Calculated properties

| Crystal | Space group | System | Method | Remark | Result |
|---|---|---|---|---|---|
| monoclinic Bi1 S2 Sc1 | C2/c | [010] axis strained uniaxially by -1.6% | GGA-PBEsol | - | lowest optical phonon frequency at Γ (imaginary shown as negative) 35.15 cm⁻¹ |
| Mg4HgZnTe6 | P3m1 | on the lattice of Cd4HgZnTe6 | HSE | - | lowest optical phonon frequency at Γ (imaginary shown as negative) 19.82 cm⁻¹ |
| orthorhombic N6 Sr1 | Fddd | at 7.5 GPa | HSE | - | lowest optical phonon frequency at Γ (imaginary shown as negative) -53.65 cm⁻¹ |
| orthorhombic Ag3 Ni5 | Cmmm | lattice fixed to that of Pd₅Ag₃ | r²SCAN | doubtful: the run may have ended in a false, metastable or unconverged electronic or spin state | lowest optical phonon frequency at Γ (imaginary shown as negative) -150.8 cm⁻¹ |
| monoclinic As4 Mn1 Ru1 | P2/m | - | GGA-PBEsol | - | lowest optical phonon frequency at Γ (imaginary shown as negative) 118.1 cm⁻¹ |
| C54 titanium digermanide | - | -0.5% (001) biaxial strain | PET-MAD-S 1.6 (machine-learned potential) | - | lowest optical phonon frequency at Γ (imaginary shown as negative) 78.75 cm⁻¹ |
| cubic F6 In1 La1 | Fm3̄m | +1% (001) biaxial strain | HSE | - | lowest optical phonon frequency at Γ (imaginary shown as negative) 45.81 cm⁻¹ |
| tetragonal La3 Mg1 Y2 | P4/mmm | [110] axis strained uniaxially by +0.75% | GGA-PBEsol | - | lowest optical phonon frequency at Γ (imaginary shown as negative) 50.73 cm⁻¹ |
| orthorhombic calcium tin oxide | Cmcm | [100] axis strained uniaxially by +2% | r²SCAN | - | lowest optical phonon frequency at Γ (imaginary shown as negative) 88.06 cm⁻¹; direction-averaged optical dielectric constant 3.962; long-wavelength index of refraction (isotropic average) 1.990 |
| tetragonal Ba2 F2 Se1 | I4/mmm | - | GGA-PBEsol | - | lowest optical phonon frequency at Γ (imaginary shown as negative) 74.81 cm⁻¹; direction-averaged optical dielectric constant 4.199; direction-averaged lattice contribution to the thermal conductivity at room temperature 3.531 W m⁻¹ K⁻¹; lattice thermal conductivity perpendicular to the c axis at room temperature 4.160 W m⁻¹ K⁻¹; κ_L along the c axis at room temperature 2.273 W m⁻¹ K⁻¹; lattice thermal conductivity (κ_xx + κ_yy + κ_zz)/3 at room temperature with one isotope per element 3.564 W m⁻¹ K⁻¹ |
| Ti2AgAl8 | P4/mmm | - | GGA-PBEsol | - | lowest optical phonon frequency at Γ (imaginary shown as negative) 89.91 cm⁻¹; phonon contribution to the basal-plane electrical resistivity at room temperature 28.81 uOhm cm; phonon-limited resistivity along the c axis at room temperature 34.84 uOhm cm; dimensionless electron–phonon coupling λ_el-ph 0.357; electron mean free path λ (300 K) 7.211 nm |
| orthorhombic Cd2 Mn3 Ti6 Tl1 | Cmmm | - | PET-OMat-S (machine-learned potential) | - | lowest optical phonon frequency at Γ (imaginary shown as negative) 73.94 cm⁻¹ |
| tetragonal Be1 Mg1 Te4 Zn2 | P4̄2m | - | GGA-PBEsol | - | lowest optical phonon frequency at Γ (imaginary shown as negative) 52.78 cm⁻¹ |
| triclinic Cu1 H1 Se1 | P1̄ | - | rVV10 | - | lowest optical phonon frequency at Γ (imaginary shown as negative) -123.8 cm⁻¹ |
| Ni3In | P63/mmc | +4.5% biaxial strain in the (11-20) plane | PET-OMat-S (machine-learned potential) | - | lowest optical phonon frequency at Γ (imaginary shown as negative) 77.91 cm⁻¹ |
| orthorhombic B2 Cr1 W1 | Amm2 | - | r²SCAN | - | lowest optical phonon frequency at Γ (imaginary shown as negative) 222.9 cm⁻¹ |